Calculated properties

formula  symmetry  case  method  remark  result
Nb5C2(0 0 1) slab  C2/c  -  DFT-LDA  -  workfunction 3.79 eV
Sc6ZnS4  Cmcm  -  r²SCAN  -  incompressibility 94 GPa
AgTaO3 (silver tantalate)  R-3c  (10-11) slab  r²SCAN  -  surface energy σ 1.00 J/m²
ordered In0.75Al0.25P  P-43m  -  r²SCAN  -  theoretical density 4.24 g cm⁻³; decomposition energy ΔEd (compound minus competing phases) 9 meV per atom; cohesive energy 3.51 eV atom⁻¹
In3Pt2Sc3  P-62m  -  r²SCAN+rVV10  -  volume 20.0 Å³ per atom
BiMn16Si15O48  P1  -  r²SCAN+U  -  E_form -2.62 eV atom⁻¹
Ag2CdSiS4  Pmn21  (010) surface, atoms: as cut  band alignment in G0W0 (on r²SCAN's bands)  -  G0W0 ionization potential 6.02 eV; electron affinity from one-shot GW 3.65 eV
Zr2BN  Cmcm  -  r²SCAN  -  theoretical density 6.68 g cm⁻³; decomposition energy ΔEd (compound minus competing phases) 45 meV per atom; cohesive energy 6.96 eV atom⁻¹; electronic density of states at the Fermi level N(EF) 0.30 per eV per atom
TiZr8Y7N16  P-1  spin-unpolarized  r²SCAN  -  volume 12.9 Å³ per atom
Zn5Au5Ca2  Pmmm  neutral calcium vacancy, calcium chemical potential at its upper limit  r²SCAN  -  energy of formation 2.91 eV
ilmenite-type zinc metagermanate  -  -  r²SCAN (on a learned potential's structures, which DFT didn't relax again where its forces were small, with any size correction from that potential's own relaxations)  -  3D percolation barrier for vacancy-mediated O migration 2.04 eV
Al4Co5Mn(1 1 0) slab  P4/mmm  -  BEEF-vdW, on RPBE's structures  -  E_ads(O) from BEEF-vdW -0.84 eV
ZnCu2SiTeS3  Cm  neutral tellurium vacancy, tellurium chemical potential at its upper limit  HSE  -  energy of formation 2.21 eV
Cs2ZnBr4 (cesium tetrabromozincate)  Pnma  -  NEVPT2  -  Co(II) ⁴T1(F) d–d band energy 0.724 eV; ⁴T1(P) crystal-field transition energy of divalent cobalt 2.31 eV
ordered Mg1.5Zn1.5Ga4(0 1 2) slab  Immm  -  r²SCAN  perhaps lowered by a distortion  surface energy σ 0.71 J/m²
Sb4Te2SeS3  Pmc2_1  -  r²SCAN+rVV10  -  volume 27.6 Å³ per atom